Simulation summary

Within r²SCAN, vanadium aluminum antimonide (V2AlSb3) (space group P-4m2) is found to have an interband ε2 (0.5 eV) of 23, an interband ε2 (0.75 eV) of 21, an interband ε2 (1 eV) of 19, an interband ε2 (1.25 eV) of 24, an interband ε2 (1.5 eV) of 22 and an interband ε2 (2 eV) of 24. Within r²SCAN, potassium magnesium tin germanide (K4Mg2SnGe) (space group Amm2) is found to have an electron density of states mass of 0.18 m_e, an effective density of conduction states at 300 K of 1.8e+18 per cm³, a distance to the next conduction band of 0.10 eV, a hole mass of 1.1 m_e, a hole density of states mass of 1.4 m_e and an effective density of valence states at 300 K of 4e+19 per cm³. lanthanum yttrium aluminum silicide (LaYAlSi) (space group Amm2) was studied in r²SCAN, where its mean Bader basin volume (La) equals 25.8 Å³, its mean Bader basin volume (Y) equals 18.9 Å³, its mean Bader basin volume (Al) equals 23.4 Å³ and its mean Bader basin volume (Si) equals 34.4 Å³. Within r²SCAN, calcium iridium germanide (CaIr4Ge6) (space group I-42m) is found to have a unscreened plasma energy of free electrons of 3.05 eV, a least unscreened plasma energy over polarisations of 1.30 eV, a lowest plasmon of 19.18 eV, a sunlight absorbed by an opaque piece of 57 %, a daylight through a 10 nm film of 27 % and a width of hyperbolic range of 0.05 eV.